DFT results

Within PW91, orthorhombic PdSn (+1% biaxial strain in the (010) plane, other dimensions held) is found to have a theoretical band gap of 0.00 eV. Experiment gives unstrained PdSn (B31, Pnma) a band gap of 0 eV (a metal, no gap).